Mn (P4132): calculated and measured properties

Band gap
- calculated, rSCAN: 0.00 eV
- calculated, DFT (LDA): 0.00 eV
- calculated, DFT-PBE: 0.00 eV
- calculated, DFT-PBEsol: 0.00 eV
- calculated, revPBE: 0.00 eV
- calculated, DFT-r2SCAN: 0.00 eV
- measured: 0 eV (β, metallic, no gap)

Density
- calculated, DFT-r2SCAN: 6.39 g/cm³
- measured: 7.26 g/cm³ (β, 293 K)
- measured: 7.29 g/cm³ (beta, 293 K)
- measured: 7.24 g/cm³ (β (A13), X-ray)
- measured: 7.325 g/cm³ (β, cubic, A13, high-temperature phase, actual measurement temperature unclear)

Formation energy
- calculated, DFT-r2SCAN: 0.02 eV/atom
- measured: 2 kJ/mol, or 0.021 eV/atom (formation enthalpy, β, 298 K)